Calculated properties

We ran r2SCAN meta-GGA on triclinic BaLa5Ga3 in P1 and found that its mean atomic volume is 34 Å³/atom.

We ran r2SCAN+rVV10 on rhombohedral Ga3Te2 in R-3m and found that its mean atomic volume is 28 Å³/atom.